Compound	Case	Functional	Remark	Binding energy (positive if bound) relative to interstitial F 5.1 Å into the 4H-SiC (Fermi level at the VBM of 4H-SiC) [eV]	Binding energy (positive if bound) relative to interstitial F 5.1 Å into the 4H-SiC (Fermi level at mid-gap of 4H-SiC) [eV]	Binding energy (positive if bound) relative to interstitial F 5.1 Å into the 4H-SiC (Fermi level at the CBM of 4H-SiC) [eV]
complex of added fluorine and a trivalent silicon center (back-bonded to three C) near the interface in SiO2-covered 4H-SiC(1-100)	0.3 Å from interface 1, 4H-SiC side	HSE06	one site in one model; the site was built around H, so may be tight; a lower structure may be missing; not checked against measurements	4.74	6.68	4.94